PET-MAD-S 1.6 (machine-learned potential) run on InGaAsBi (No. 25) finished: GH = 24.27 GPa, Young's modulus (Voigt–Reuss–Hill average) = 62.06 GPa, highest zone-center phonon frequency of the computed cell = 216.6 cm-1
PET-OMat-S (machine-learned potential) run on PtFeNi6 (No. 225), 1 + 1 superlattice finished: GH = 93.32 GPa, Young's modulus (Voigt–Reuss–Hill average) = 239.6 GPa
rVV10 run on WMoSe2S2 (P3m1), 4 + 4 superlattice finished: GH = 34.98 GPa, Young's modulus (Voigt–Reuss–Hill average) = 86.50 GPa, ν (Hill average) = 0.236
SevenNet-0 (machine-learned potential) run on SnTiHf2C2O2 (No. 6), 1 + 1 superlattice finished: GH = 34.42 GPa, Young's modulus (Voigt–Reuss–Hill average) = 93.07 GPa, ν (Hill average) = 0.352, polycrystalline longitudinal sound velocity = 4.263 km s⁻¹, polycrystalline shear wave velocity = 2.037 km s⁻¹, Debye temperature from elastic wave velocities = 279.7 K
MACE-MPA-0 (machine-learned potential) run on Cd2SeSO8 (Amm2), 1 + 1 superlattice finished: GH = 22.52 GPa, Young's modulus (Voigt–Reuss–Hill average) = 58.89 GPa, highest zone-center phonon frequency of the computed cell = 1088 cm-1, ν (Hill average) = 0.308, polycrystalline longitudinal sound velocity = 4.294 km s⁻¹, polycrystalline shear wave velocity = 2.264 km s⁻¹
MACE-MPA-0 (machine-learned potential) run on Y2Ca2RbCsTe6 (No. 12), 2 + 2 superlattice finished: GH = 7.95 GPa, Young's modulus (Voigt–Reuss–Hill average) = 20.44 GPa, ν (Hill average) = 0.285, polycrystalline longitudinal sound velocity = 2.503 km s⁻¹, polycrystalline shear wave velocity = 1.373 km s⁻¹, Debye temperature from elastic wave velocities = 132.4 K
EAM (force field) run on WFe (No. 221), 1 + 1 superlattice finished: GH = 110.5 GPa, Young's modulus (Voigt–Reuss–Hill average) = 292.6 GPa, ν (Hill average) = 0.324
MACE-MPA-0 (machine-learned potential) run on Co8RuPd (No. 10), 1 + 1 superlattice finished: GH = 101.8 GPa, Young's modulus (Voigt–Reuss–Hill average) = 260.2 GPa, ν (Hill average) = 0.278, polycrystalline longitudinal sound velocity = 5.884 km s⁻¹, polycrystalline shear wave velocity = 3.264 km s⁻¹, Debye temperature from elastic wave velocities = 475.5 K
EAM (force field) run on PdNiCo6 (No. 31), 2 + 2 superlattice finished: GH = 59.34 GPa, Young's modulus (Voigt–Reuss–Hill average) = 160.3 GPa, ν (Hill average) = 0.351, polycrystalline longitudinal sound velocity = 5.290 km s⁻¹, polycrystalline shear wave velocity = 2.535 km s⁻¹, Debye temperature from elastic wave velocities = 374.2 K
PET-OMAD-S (machine-learned potential) run on TaNbSb4 (P2/m), 1 + 1 superlattice finished: GH = 68.30 GPa, Young's modulus (Voigt–Reuss–Hill average) = 168.2 GPa, ν (Hill average) = 0.232, polycrystalline longitudinal sound velocity = 4.537 km s⁻¹, polycrystalline shear wave velocity = 2.681 km s⁻¹, Debye temperature from elastic wave velocities = 314.8 K
SevenNet-0 (machine-learned potential) run on Pt2Co4IrPd (No. 10), 1 + 1 superlattice finished: GH = 63.88 GPa, Young's modulus (Voigt–Reuss–Hill average) = 173.8 GPa
PET-MAD-S 1.6 (machine-learned potential) run on TiHfBC (No. 7), 2 + 2 superlattice (remark: doubtful: it relaxed to a cell whose proportions differ from the given one's by over 8%) finished: GH = 150.0 GPa, Young's modulus (Voigt–Reuss–Hill average) = 359.4 GPa
PET-OMat-S (machine-learned potential) run on AgPb (P4/nmm), 2 + 2 superlattice finished: GH = 14.50 GPa, Young's modulus (Voigt–Reuss–Hill average) = 39.67 GPa, ν (Hill average) = 0.367, polycrystalline longitudinal sound velocity = 2.550 km s⁻¹, polycrystalline shear wave velocity = 1.167 km s⁻¹, Debye temperature from elastic wave velocities = 134.7 K
PBEsol+D3(BJ) run on GeSSe (No. 156) finished: GH = 24.38 GPa, Young's modulus (Voigt–Reuss–Hill average) = 62.81 GPa, c11 = 135.2 GPa, c12 = 48.74 GPa, c13 = 30.39 GPa, c33 = 41.61 GPa
MEAM (force field) run on PdNi (No. 129), 2 + 2 superlattice finished: GH = 65.57 GPa, Young's modulus (Voigt–Reuss–Hill average) = 176.2 GPa, ν (Hill average) = 0.343, polycrystalline longitudinal sound velocity = 5.098 km s⁻¹, polycrystalline shear wave velocity = 2.490 km s⁻¹, Debye temperature from elastic wave velocities = 354.5 K
PET-OMAD-S (machine-learned potential) run on WMoGe2Si2 (No. 99), 1 + 1 superlattice finished: GH = 147.3 GPa, Young's modulus (Voigt–Reuss–Hill average) = 352.2 GPa
PET-OMAD-S (machine-learned potential) run on ordered PdGe0.5Si0.5 (No. 26) finished: GH = 52.46 GPa, Young's modulus (Voigt–Reuss–Hill average) = 140.6 GPa, highest zone-center phonon frequency of the computed cell = 344.5 cm-1, ν (Hill average) = 0.340, polycrystalline longitudinal sound velocity = 5.025 km s⁻¹, polycrystalline shear wave velocity = 2.473 km s⁻¹
MACE-MPA-0 (machine-learned potential) run on Co2WMoTa4 (No. 123), 1 + 1 superlattice finished: GH = 87.68 GPa, Young's modulus (Voigt–Reuss–Hill average) = 235.2 GPa, ν (Hill average) = 0.341, polycrystalline longitudinal sound velocity = 4.941 km s⁻¹, polycrystalline shear wave velocity = 2.425 km s⁻¹, Debye temperature from elastic wave velocities = 324.4 K
Stillinger-Weber (force field) run on Cd3Zn3S2Se2Te2 (No. 7), 2 + 2 superlattice finished: GH = 30.95 GPa, Young's modulus (Voigt–Reuss–Hill average) = 79.87 GPa
PET-MAD-S 1.6 (machine-learned potential) run on ZnCdPdHf (No. 47) finished: GH = 37.04 GPa, Young's modulus (Voigt–Reuss–Hill average) = 100.4 GPa, highest zone-center phonon frequency of the computed cell = 186.4 cm-1, ν (Hill average) = 0.356, polycrystalline longitudinal sound velocity = 3.885 km s⁻¹, polycrystalline shear wave velocity = 1.839 km s⁻¹
PET-OMat-S (machine-learned potential) run on Co3SiGe (No. 156), 2 + 2 superlattice finished: GH = 59.32 GPa, Young's modulus (Voigt–Reuss–Hill average) = 159.9 GPa, ν (Hill average) = 0.348, polycrystalline longitudinal sound velocity = 5.862 km s⁻¹, polycrystalline shear wave velocity = 2.830 km s⁻¹, Debye temperature from elastic wave velocities = 408.7 K
PET-MAD-S 1.6 (machine-learned potential) run on ScLiSe2 (No. 187) finished: GH = 12.23 GPa, Young's modulus (Voigt–Reuss–Hill average) = 33.90 GPa, c11 = 57.42 GPa, c12 = 54.00 GPa, c13 = 20.16 GPa, c33 = 155.0 GPa
MACE-MPA-0 (machine-learned potential) run on GaSbAl2N2As2 (No. 156), 1 + 1 superlattice finished: GH = 13.22 GPa, Young's modulus (Voigt–Reuss–Hill average) = 37.59 GPa, c11 = 107.7 GPa, c12 = 81.84 GPa, c13 = 60.62 GPa, c33 = 104.4 GPa
SevenNet-l3i5+D3(BJ) (machine-learned potential) run on TaScO4 (No. 65) finished: GH = 87.40 GPa, Young's modulus (Voigt–Reuss–Hill average) = 229.3 GPa, highest zone-center phonon frequency of the computed cell = 804.3 cm-1
PET-MAD-S 1.6 (machine-learned potential) run on GaAlNP (No. 7), 2 + 2 superlattice finished: GH = 64.16 GPa, Young's modulus (Voigt–Reuss–Hill average) = 162.2 GPa, ν (Hill average) = 0.264, empirically predicted hardness HV = 9.689 GPa, polycrystalline longitudinal sound velocity = 7.198 km s⁻¹, polycrystalline shear wave velocity = 4.077 km s⁻¹
PET-OMAD-S (machine-learned potential) run on Pb4GeCSn2 (No. 156), 1 + 1 superlattice finished: GH = 7.91 GPa, Young's modulus (Voigt–Reuss–Hill average) = 22.22 GPa, c11 = 45.51 GPa, c12 = 35.39 GPa, c13 = 30.42 GPa, c33 = 64.09 GPa
PBEsol+D3 run on HgZnSeS (R3m), 1 + 1 superlattice (remark: doubtful) finished: GH = 15.05 GPa, Young's modulus (Voigt–Reuss–Hill average) = 41.85 GPa, c11 = 83.95 GPa, c12 = 47.92 GPa, c13 = 49.73 GPa, c33 = 117.2 GPa
MACE-MPA-0 (machine-learned potential) run on MoReW6 (No. 47), 2 + 2 superlattice finished: GH = 90.49 GPa, Young's modulus (Voigt–Reuss–Hill average) = 247.2 GPa, ν (Hill average) = 0.366, polycrystalline longitudinal sound velocity = 4.895 km s⁻¹, polycrystalline shear wave velocity = 2.251 km s⁻¹, Debye temperature from elastic wave velocities = 299.0 K
PET-OMat-S (machine-learned potential) run on NiCoSi2Ge2 (No. 123), 2 + 2 superlattice finished: GH = 41.33 GPa, Young's modulus (Voigt–Reuss–Hill average) = 112.5 GPa, c11 = 194.3 GPa, c12 = 102.8 GPa, c13 = 108.3 GPa, c33 = 184.8 GPa
MACE-MPA-0 (machine-learned potential) run on Fe4RuPd (No. 65), 1 + 1 superlattice finished: GH = 49.66 GPa, Young's modulus (Voigt–Reuss–Hill average) = 136.7 GPa, ν (Hill average) = 0.376, polycrystalline longitudinal sound velocity = 5.269 km s⁻¹, polycrystalline shear wave velocity = 2.345 km s⁻¹, Debye temperature from elastic wave velocities = 333.3 K
SevenNet-l3i5 (machine-learned potential) run on V2TaTiC4 (P2/m), 1 + 1 superlattice finished: GH = 161.6 GPa, Young's modulus (Voigt–Reuss–Hill average) = 409.3 GPa, ν (Hill average) = 0.266, polycrystalline longitudinal sound velocity = 7.983 km s⁻¹, polycrystalline shear wave velocity = 4.507 km s⁻¹, Debye temperature from elastic wave velocities = 695.6 K
PBE run on ordered In0.5Ga0.5Sb (No. 115), 2 + 2 superlattice (remark: doubtful) finished: GH = 19.20 GPa, Young's modulus (Voigt–Reuss–Hill average) = 49.71 GPa, ν (Hill average) = 0.294, empirically predicted hardness HV = 2.900 GPa, polycrystalline longitudinal sound velocity = 3.509 km s⁻¹, polycrystalline shear wave velocity = 1.895 km s⁻¹